Calculated properties

Within HSE06, Fe on the Si site in beta-Si3N4 (charge -1, spin 5/2, about Cs symmetry, nucleus: N with 2 Si at 1.69 Å and 1 Fe at 1.90 Å, 1.9 Å from the atom with the most spin) is found to have a ¹⁴N isotropic hyperfine coupling constant of 5.90 MHz, an axial part b of the ¹⁴N hyperfine interaction (A∥ = a_iso + 2b) of -0.85 MHz, an e²Qq/h (¹⁴N) of -1.42 MHz, a η of 0.77, a site spin magnetisation (Voronoi-cell integration) of 0.170 electrons and a local s-channel spin population (PAW-sphere projection) of 0.011 electrons.